Formula & System & Method & Remark & Energy of mixing from NbS2 and NbSe2 as such sheets [meV/atom] \\
\hline
Nb2Se3S & sheet & rSCAN & doubtful: it includes the strain energy of another functional's geometry & -6.936 \\
Nb4Se5S3 & sheet & GGA-PBEsol & doubtful: the cell and its end members may not have kept one structure & -6.555 \\